Formula & Space group & System & Method & Remark & Result \\
\hline
the transition state of the gas-phase ligand exchange MoO2(acac)2 + BCl3 → MoO2(acac)Cl + BCl2OC(CH3)(CHC(CH3)(O)) & - & singlet path; acac: acetylacetonate & ωB97X-D3(BJ) & - & breaking Mo–O bond length 2.15 Å; breaking-bond Mo-O MBO 0.31; breaking B–Cl bond length 2.71 Å; breaking-bond B-Cl MBO 0.22; incipient Mo–Cl bond distance 2.46 Å; Mayer bond order of the forming Mo-Cl bond 0.77 \\
GaN & - & Mn–F defect pair (MnGa–FN), net spin 4 μB at charge 0 and 5 μB at charge -1 & HISS & one charge is never the lowest (negative U); may be a broken-symmetry spin state; it has rearranged away from the named sites; such values missed their lab check & reorganization energy in charge state 0, from the optimized geometry of charge state -1 1.47 eV; Huang–Rhys factor in charge state 0, starting from the geometry of charge state -1 66; effective mode energy in charge state 0, one-dimensional 0/-1 configuration coordinate 21 meV; reorganization energy in charge state -1, from the optimized geometry of charge state 0 1.06 eV; Huang–Rhys factor in charge state -1, starting from the geometry of charge state 0 43; effective mode energy in charge state -1, one-dimensional 0/-1 configuration coordinate 22 meV \\
Hf–O scission reaction between H$_{3}$PO$_{4}$ and a water-solvated hafnium silicate cluster (Hf(OH)$_{3}$-OSi(OH)$_{3}$) & - & 3 further explicit waters, etchant at 1 mol/L, a path on which the metal first binds the new group & r²SCAN-D4/SMD//B3LYP-D4 & this method missed its lab check; includes the metal's uptake of water; the metal may hold too few waters; forms with a further bridge, which can be much lower, were left out & Gibbs free energy of the product complex relative to the separated reactants at 25 °C -72.6 kJ mol⁻¹ \\
a-In$_{2}$O$_{3}$ & - & O atom (bonded to 4 In; 2.74 Å from the defect) at an O vacancy (charge 0; the missing O was bonded to 4 In; nearest metals In at 1.9 Å, In at 2.1 Å, In at 2.3 Å, In at 2.8 Å and In at 3.9 Å) & r2SCAN meta-GGA & not checked against measurements; a learned potential made the glass; the structure isn't a minimum in HSE06; it may ionize in a larger cell; with the core hole its sign may differ & initial-state O 1s core-level binding energy shift relative to the O average in the defect-free film 0.70 eV; initial-state oxygen 1s core-electron binding energy minus that of the same atom without the defect -0.04 eV \\
a 4-atom W cluster on bare RuAl(110) & - & lowest flat-lying form & DFT (PBEsol) & - & minimum W-W interatomic distance in the cluster 2.46 Å; nearest-neighbor distance to a surface Ru atom 2.45 Å; Bader charge transfer from the cluster to the support (positive when the cluster loses electrons) -0.15 e; cluster net spin magnetic moment from Hirshfeld analysis 0.0 Bohr magnetons; cluster–support adhesion energy, E$_{adh}$ (gas-phase cluster fixed in the adsorbed geometry as reference, positive for binding) 14.31 eV \\
perovskite SrZrO3 with 1 Y for Zr and 1 Nb for Zr in 8 formula units & - & lowest arrangement found, stress-free, space group P-1, pseudocubic axes a ≤ b ≤ c, single domain at 0 K and fixed strain & DFT (PBEsol) & not checked against measurements & relative permittivity ε$_{r}$ in the a direction from the D–E chord between ±1 MV/cm 63.4; a-axis polarisation induced by a field of 1 MV/cm 5.53 μC cm⁻²; dielectric energy density under a field of 1 MV/cm applied along a 2.58 J/cm³ \\
reaction Co(CH3CH(CH3)NCHCHNC(CH3)CH3)(iPr-dad)* → Co(iPr-dad)* + CH3CH(CH3)NCHCHNC(CH3)CH3* on Al/Co-terminated CoAl(110) & - & iPr-dad: 1,4-diisopropyl-1,4-diazabutadiene & harmonic transition-state theory on rev-vdW-DF2 & this method missed its lab check on barriers; the barrier may be far too high, as the path may not begin at the reactant's lowest pose & log10 of the backward rate constant in site⁻¹ s⁻¹ at 300 °C and unit coverages 0.5 \\
Ta$_{2}$C & P$\bar{3}$m1, #164 & vacancy-mediated migration of Os, on Ta's site, paired with a vacancy of Ta & RPBE on r²SCAN geometries & the same calculation in r2SCAN missed its lab check & diffusion activation energy at constant vacancy concentration 2.71 eV \\
MgSiO$_{3}$ (amorphous) & - & one Kr atom & r²SCAN+rVV10 & not checked against measurements; a learned potential made the glass; in some cells counted from a lower form of the glass & E(host + gas) − E(host) − E(free gas) at the most stable site (median of 5 cells) 0.64 eV; E$_{sol}$ + ΔZPE (lowest-energy site, free-gas reference, negative if bound, median of 5 cells) 0.66 eV \\
the reaction Zr(C2H4)F3* → ZrF3* + C2H4* on Al-terminated D023-ZrAl3(110) & - & - & optB88-vdW//rev-vdW-DF2 & this method puts whole depositions too far uphill & reaction energy relative to isolated adsorbed species, without coadsorbate interactions 0.55 eV \\
a free-standing (-111) film of 6 cation layers cut from monoclinic (P21/c) ZrO2 & - & bare, doped with 1 Hf for Zr per 44 Å² cell, dopants in the outermost cation layer & r²SCAN+rVV10 & not checked against measurements; the k-mesh can miss a band edge & ionisation energy at the face closer to the dopants 6.87 eV; IP (far surface) 6.82 eV; dopant-side electron affinity 3.00 eV; surface electron affinity on the side of the slab furthest from the dopant atoms 2.95 eV; calculated energy band gap (counting any surface states) 3.9 eV \\
bare Co(0001) & - & C atom (in C11H10Co2O5; bonded to O and Co, and to 3 Co of the surface; one of 3 alike) of the adsorbed product of the step CCTBA → CO* + C11H10Co2O5* (CCTBA dissociates at its Co-C bond), coverage 1.19 per nm² & RPBE ΔSCF on r²SCAN+rVV10 geometries & its lab check passed, but had no case like this; the product may have lower forms & C 1s core-level binding energy relative to E$_{F}$ (calibrated against one experimental peak) 285.44 eV \\
hexagonal La2O3 & P-3m1 & Hf on La's site next to Hf on La's site, charge -1, spin 1/2, about C1 symmetry, nucleus: Hf with 5 O at 2.05 to 2.16 Å, part of the defect, 7.63 Å from the atom with the most spin & DD-PBE0 on HSE06 geometries & this charge is never the stable one; the cell is far too small for this state & Voronoi spin population of the atom 0.002 electrons \\
α-Al$_{2}$O$_{3}$ & R$\bar{3}$c, #167 & Ge–Cl defect pair (GeAl–ClO), charge -1, spin 1/2, about C1 symmetry, nucleus: O with 3 Al at 1.78 to 1.88 Å, 2.87 Å from the atom with the most spin & PBEsol on HSE06 geometries & - & ¹⁷O A$_{iso}$ -8.49 MHz; axial component of the ¹⁷O hyperfine tensor, (A∥ − A$_{iso}$)/2 -2.75 MHz; electric quadrupole interaction constant eQV_zz/h of O-17 3.37 MHz; Voronoi spin population of the atom 0.029 electrons \\
gaseous SnMe3(NiPr2) & - & name: (diisopropylamido)trimethyltin & binary-encounter-Bethe (BEB) theory on Hartree-Fock orbitals with an ωB97M-V threshold & this method missed its lab check & total electron ionization (EI) cross-section maximum 31.0 Å² \\
Si-substituted rutile GeO$_{2}$ (P42/mnm) ([Si] = 1.5×10²¹ cm⁻³, 4.17% of Ge sites) & - & periodic array of neutral dopants, at the undoped r2SCAN lattice, no spin-orbit coupling & TASK on r²SCAN geometries & the same calculation in HSE06 missed its lab check & calculated doping-induced change in the separation of the host-like conduction and valence band edges 0.003 eV \\
amorphous In-Ga-Zn oxide (In:Ga:Zn = 3:1:1) & - & Zn atom (bonded to 4 O; 3.71 Å from the defect) at an O vacancy holding one H (charge +1; as H on metal; the missing O was bonded to 2 In and 2 Zn; nearest metals Zn at 1.9 Å, Zn at 1.9 Å, In at 2.1 Å, In at 2.5 Å and Zn at 3.7 Å) & r2SCAN meta-GGA & such values missed their lab check; a learned potential made the glass & C_Q(⁶⁷Zn) -27.8 MHz; electric field gradient asymmetry parameter 0.62 \\
Y-doped rocksalt ZnO with Y on 12.5% of cation sites and charge-compensating cation vacancies on 6.25% & - & stress-free, one quasi-random Zn39Y6O48 cell & r²SCAN+rVV10 & the same calculation in HSE06 missed its lab check & calculated energy band gap (counting any defect levels) 2.0 eV \\
low-density amorphous InGaZnO$_{4}$ (5.53 g/cm³) & - & O atom (neighbours Ga at 1.91 Å (which has 5 O), Zn at 2.01 Å (4 O), Zn at 2.03 Å (4 O), Zn at 2.19 Å (5 O)), defect-free, quenched sample 5, 1 eV broadening, energy scale calibrated to ZnO's measured peak & LAK with a full core hole on r²SCAN geometries & such values missed their lab check; a learned potential made the glass & oxygen K-edge absorption peak energy (5th of 5 peaks) 547.3 eV \\
ZnO with 8.33% cation-site Ca doping in the layered-hexagonal (h-BN-type) phase, layers held planar & - & clamped to the wurtzite phase's (0001) plane at -1% biaxial strain, one quasi-random Zn44Ca4O48 cell & r²SCAN+rVV10 & - & V per cation 21.58 Å3; c/a 1.467; σ$_{∥}$ (mean in-plane stress, tensile positive) -16.3 GPa \\
amorphous ternary oxide containing indium and gallium in a mole ratio of 1 to 2 & - & O atom (bonded to 3 Ga; 1.70 Å from the defect) at interstitial H (charge +1; as a hydroxyl; nearest metals Ga at 2.3 Å, Ga at 2.7 Å, In at 2.7 Å, Ga at 2.8 Å and Ga at 2.9 Å) & HSE06 on r²SCAN geometries & such values missed their lab check; a learned potential made the glass; includes a lasting rearrangement of the glass; the sign means little, as η is near 1 & nuclear quadrupole coupling constant C_Q of ¹⁷O 4.16 MHz \\
clean Ir(111) single-crystal surface & - & ordered monolayer of the carboxylic acid C13H10O2 (R-COOH → RCOO* + ½ H2, R = biphenyl-4-yl), 5.24 molecules per nm², 2 per cell & rev-vdW-DF2 & not checked against measurements; a thicker slab probably binds a little more strongly & ΔE$_{rxn}$ per molecule (vs uncoated surface + gas, negative if favourable) -1.33 eV; area-normalized reaction energy with respect to the uncoated substrate and the vapor (negative values favorable) -7.0 eV/nm² \\
layered hexagonal Al$_{0.75}$Sc$_{0.25}$N (layers constrained to be planar) co-doped with 2.08% Ca on the cation sublattice and 2.08% O on the anion sublattice & - & stress-free, one quasi-random Al35Sc12CaN47O cell & r²SCAN+rVV10 & the same calculation in HSE06 missed its lab check & calculated energy band gap (counting any defect levels) 2.2 eV \\
otherwise clean AlN(10-10) & - & reaction Ga(CH3)2* → GaCH3* + CH3* (decomposition of an adsorbed fragment; the group's CH3 moves to a surface Al atom that is three or more bonds from its site, and its Ga atom bonds to a surface N atom that is two bonds from its site) at two bonded surface atoms (Al-H and N-Ga(CH3)2), 1.23 nm² cell & transition-state theory on ωB97M-V//r²SCAN+rVV10 & r2SCAN+rVV10 missed its lab check on barriers & log k (base 10, s⁻¹), 1100 °C 11.4; log k (base 10, s⁻¹), 1350 °C 11.5; log k (base 10, s⁻¹), 1600 °C 11.6 \\
a-Ga$_{2}$O$_{3}$ & - & Ga atom (bonded to 4 O and 1 H; to 5 O without the defect; 1.92 Å from the defect) at an O vacancy holding one H (charge +1; as H on metal; the missing O was bonded to 3 Ga; nearest metals Ga at 1.9 Å, Ga at 2.0 Å, Ga at 2.4 Å, Ga at 2.8 Å and Ga at 3.6 Å) & LAK on r²SCAN geometries & such values missed their lab check; a learned potential made the glass & quadrupole interaction constant C_Q of the ⁷¹Ga nucleus 22.2 MHz \\
alpha-quartz SiO2 & P3221 & Hf on Si's site next to S on O's site, charge +3, spin 1/2, about C1 symmetry, nucleus: Si with 3 O at 1.59 Å and 1 S at 2.34 Å, 2.34 Å from the atom with the most spin & HSE06 hybrid DFT & - & Voronoi spin population of the atom 0.000 electrons; s contribution to the site's PAW-sphere spin magnetisation -0.002 electrons; integrated p spin density inside the atomic PAW sphere -0.004 electrons \\
Ni interstitial in a-Y$_{2}$Si$_{2}$O$_{7}$ & - & charge +3, Fermi level at mid-gap, mean over cells' lowest sites & r2SCAN meta-GGA & not checked against measurements; a learned potential made the glass & formation energy in the Ni-rich limit (bulk Ni reference) 3.72 eV; E$_{sol}$ vs. isolated Ni atom -0.87 eV \\
a parallel bilayer of CdCl2 on GaSe sliding from AbbA BcA to AbbA CaB stacking & - & sites lettered from the bottom, anions in capitals, strained to a common lattice & optB86b-vdW & not checked against measurements; sensitive to the choice of valence shells & interlayer binding energy (in AbbA CaB stacking) 16.87 meV/Å²; ΔE$_{slide}$ out of AbbA CaB stacking 13.88 meV per unit cell; sliding barrier per area (out of AbbA CaB stacking) 1.117 meV/Å²; ΔE$_{slide}$ from AbbA BcA stacking 12.79 meV per unit cell; peak interlayer shear stress (out of AbbA CaB stacking) 259 MPa \\
HfF$_{4}$(100) & - & ligand transfer F* + In(CH3)3 → CH3* + InF(CH3)2, which hands CH3 to a top Hf atom (originally bonded to 6 F), 1.52 nm² cell & rev-vdW-DF2//r²SCAN+rVV10 & not checked against measurements & energy of the most stable bound configuration located relative to reactants at infinite separation -1.31 eV; ΔE$_{reaction}$, most strongly bound state found to noninteracting products 2.27 eV \\
Ru(0001), with a quarter layer of O in hcp hollows (2×2) & - & band of the Hf-Cl stretch of Cl bonded to Hf (one mode per cell) at the reacting site after the step HfCl4 → HfCl3* + Cl*, 1.0 nm² cell & rev-vdW-DF2 & not checked against measurements; the product may have lower forms & IR intensity per cell with the field normal to the surface 38 km/mol \\
β-Si$_{3}$N$_{4}$(0001) surface with 6.0 NH$_{2}$/nm² and 6.0 NH/nm² & - & reaction N-AlMe(NH2)* + NH3 → N-Al(NH2)2* + CH4 (co-reactant's ligand exchange; following N-H* + AlMe3 → N-AlMe2* + CH4 and then N-AlMe2* + NH3 → N-AlMe(NH2)* + CH4; the grafted Al is bonded to one N and two NH2 of the surface), 1.50 nm² cell & rev-vdW-DF2//r²SCAN+rVV10 & not checked against measurements & E$_{ads}$ before reaction (negative = bound) -0.41 eV; ΔE from infinitely separated reactants to infinitely separated products -0.89 eV; reaction energy from isolated reactants to adsorbed products (before desorption) -1.03 eV; volatile by-product desorption energy 0.14 eV \\
breaking of the In–O bond in the [In(OH)$_{3}$-OSi(OH)$_{3}$]⁻ cluster model of indium silicate by aqueous HF$_{2}$⁻ & - & 3 further explicit waters, etchant at 1 mol/L, a path on which the metal first binds the new group & r²SCAN-D4/SMD//B3LYP-D4 & this method missed its lab check; continuum solvation is poor at so high a charge; the metal has fewer neighbors than in many solids, so may react far more easily than its film; the metal may hold too few waters; ωB97M-V's barriers on metals are below measured ones; forms with a further bridge, which can be much lower, were left out & activation free energy at 25 °C (largest rise from the reactants or any earlier minimum) 20.8 kJ mol⁻¹ \\